DFT results

r²SCAN gives an In atom (bonded to 5 O; to 6 O without the defect; 2.38 Å from the defect) at an O vacancy holding one H (charge +1; as H on metal; the missing O was bonded to 1 In and 3 Zn; nearest metals Zn at 2.0 Å, Zn at 2.1 Å, In at 2.4 Å, Zn at 2.8 Å and Zn at 3.4 Å) in amorphous In-Zn oxide (In:Zn = 1:3) (remark: such values missed their lab check, which had only other elements; a learned potential made the glass) a C_Q(¹¹⁵In) of -324 MHz and a η (EFG) of 0.69. r²SCAN gives a Zn atom (bonded to 4 O; 2.29 Å from the defect) at an O vacancy (charge +2; the missing O was bonded to 2 In and 2 Zn; nearest metals Zn at 2.3 Å, In at 2.4 Å, In at 2.4 Å, Zn at 2.7 Å and In at 3.8 Å) in amorphous indium zinc oxide with an atomic In:Zn ratio of 5:1 (remark: not checked against measurements; a learned potential made the glass; without the cell's charged background, about 0.2 eV higher per unit of positive charge; with the core hole its sign may differ) an initial-state ΔBE(Zn 1s) vs. the Zn mean in the defect-free film of 0.64 eV and an initial-state zinc 1s core-electron binding energy minus that of the same atom without the defect of 0.64 eV. r²SCAN predicts that Cr at the symmetric [1-100] tilt grain boundary with (11-22) boundary plane in hcp Ru (one impurity atom per 0.95 nm²) (remark: only its sign was checked against measurements; the host has moments that may be an artifact) has a Rice-Wang strengthening energy per solute atom (positive = strengthening, negative = embrittling), solute in its most stable site on either fracture surface of -0.40 eV and a segregation-induced change in ideal work of fracture per unit area, solute at its most stable site on either fracture surface of -0.07 J/m². HSE06-D3(BJ)//r²SCAN+rVV10 predicts that the ligand transfer O* + COF2 → O-COF* + F*, which hands F to a top Al atom (originally bonded to 3 O) on pristine amorphous Al2O3 surface (cell area 1.11 nm²) (remark: not checked against measurements; a halogen has also taken the site of a surface O; one patch of a glass that a learned potential made) has a reaction energy ΔE = E(product) − E(separated reactants), most favorable site found of -3.09 eV.